Simulation summary

[GW (G0W0@PBE)] CsPbBr2Cl (P4/mmm, tetragonal): calculated VBM–CBM gap = 2.30 eV [experiment: CsPbBr2Cl (phase not stated): band gap 2.57 eV (polycrystal)]
[MACE-MPA-0 (machine-learned potential)] Cr6RuIrN2 (P4/mmm, tetragonal), +1% biaxial strain parallel to (001): strain energy E_s = 3.112 meV atom⁻¹, ⟨σ_∥⟩ (tension positive) = 4.457 GPa
[rigid-ion Morse (force field)] Li8TiGeO8 (Amm2, orthorhombic): lowest ω_opt(Γ) (< 0 if imaginary) = 112.4 cm⁻¹
[DFT-r2SCAN] Fe3Co2Ni (P4/mmm, tetragonal): average DOS within approximately ±0.2 eV of the Fermi level = 0.824 states/eV per atom, spin polarisation in the vicinity of the Fermi level = -66.87 %, largest on-site spin moment = 3.064 μB
[DFT-r2SCAN] CaIn2ZrO6 (R32, rhombohedral): D_calc = 5.809 g/cc, mean nearest-neighbour distance = 2.070 Å, cell length a = 5.726 Å, cell length c = 13.80 Å, avg. NN distance at the Ca site (3 neighbors) = 2.224 Å
[rev-vdW-DF2] Sn7CuO8 (Cm, monoclinic): average volume per atom = 18.0 A^3/atom
[revPBE] NaAgClI (P4/mmm): direction-averaged hole mass m_h (harmonic mean) = 0.432 m_0
[DFT-r2SCAN] NbSiC2 (P63mc): E_form = 0.03 eV/atom
[DFT (LDA)] Th2N2Se (I4/mmm, tetragonal): lowest ω_opt(Γ) (< 0 if imaginary) = 66.59 cm⁻¹, average electronic part of the relative permittivity = 9.210, directionally averaged long-wavelength refractive index = 3.035, optical birefringence (extraordinary minus ordinary) = -0.230
[DFT-PBE] Sc2AlGaN4 (Pmmm) (remark: doubtful: it includes the strain energy of another functional's geometry): E_form = -1.12 eV/atom
[DFT-PBEsol] B1 aluminum nitride, ε_[111] = -1%, uniaxial: cell length a = 4.044 Å, D_calc = 4.118 g/cc, mean nearest-neighbour distance = 2.022 Å, shortest N nearest-neighbour distance = 2.022 Å, longest center-to-vertex distance in the N coordination polyhedron = 2.022 Å, average lateral strain = 0.088 % [experiment: unstrained AlN (hexagonal, P63mc): density 3.2 g/cm³; unstrained AlN (rocksalt, Fm-3m): a = 4.04 Å]
[DFT-PBEsol] GaAlPSb (Pmm2, orthorhombic): cell length a = 4.087 Å, lattice parameter b = 4.093 Å, cell length c = 5.806 Å, D_calc = 4.264 g/cc, mean nearest-neighbour distance = 2.462 Å
[GFN1-xTB (tight binding)] titania(B) (C2/m, monoclinic), +1.2% biaxial strain parallel to (010) (remark: doubtful): electron band mass = 2.51 m_0 [experiment: unstrained TiO2 (anatase, I41/amd): electron mass 1 m_e (approximate)]
[HSE06@PBE] Mo4SSeTe6 (Pm, monoclinic), ε_[010] = +1.5%, uniaxial: calculated VBM–CBM gap = 1.01 eV
[DFT-PBE] ilmenite cadmium metastannate: E_form = -1.43 eV/atom
[PW91] TlAlH4 (P4/mmm, tetragonal) (remark: doubtful: it includes the strain energy of another functional's geometry): total-energy difference E − E_I4/mcm = 2.20 meV atom⁻¹
[DFT (LDA)] NaAlSSe (R3m, rhombohedral): E_form = -0.97 eV/atom
[RPBE] Zn4S3Se (P3m1, trigonal): average volume per atom = 21.8 A^3/atom
[HSE06@PBE] InAl2PAs2 (I-4m2), at 2 GPa: calculated smallest direct gap = 2.046 eV
[rVV10] TaHfCN (Pmm2): E_form = -0.71 eV/atom
[PBE+U] Sr3FeIr2O9 (Cmcm, orthorhombic): E_form = -2.15 eV/atom
[DFT-PBEsol] In2GaSb3 (Imm2, orthorhombic) (remark: without LO-TO splitting): top zone-centre optical mode = 204 cm⁻¹
[DFT-PBE] tetragonal SrHfO3 (I4/mcm), +0.75% uniaxial strain along [100]: lowest ω_opt(Γ) (< 0 if imaginary) = -82.45 cm⁻¹, average electronic part of the relative permittivity = 4.368, directionally averaged long-wavelength refractive index = 2.090
[PET-OMat-S (machine-learned potential)] Mn2SbPb (P-6m2, hexagonal): average volume per atom = 21.6 A^3/atom